In the lab, MgWO4 (P2/c) shows a band gap of 4.06 eV (wolframite, direct, optical absorption). With GGA-PBEsol, we obtain for huanzalaite (magnesium tungstate) a calculated band gap of 3.31 eV. Calculations on Co4AgPdSn2 (R3m) with PET-OMat-S (machine-learned potential) yield an energy of formation of 0.18 eV/atom. Calculations on Sc3InN4 (Cmmm) with r²SCAN yield a density of 5.386 g/cm³ and a mean distance to the nearest neighbour of 2.251 Å. Calculations on Heusler FeCo2Ge (Fm-3m) (at a pressure of 7.5 GPa) with GGA-PBE yield a mean Fermi velocity of 2.684 10⁵ m/s and a largest spin moment on one atom of 2.790 μB. With LDA, we obtain for MgZn2Se3 (P3m1) a bulk modulus of 62 GPa. Calculations on KLaTi2O6 (P4/mmm) with LDA yield an energy of formation of -3.50 eV/atom. With r²SCAN, we obtain for Nb3ZrC2 (Cm) (remark: doubtful: it includes the strain energy of another functional's geometry) an energy of formation of -0.63 eV/atom. Calculations on calcium disulfide (I4/mmm) with LDA (remark: doubtful: it includes the strain energy of another functional's geometry) yield an energy of formation of -1.38 eV/atom.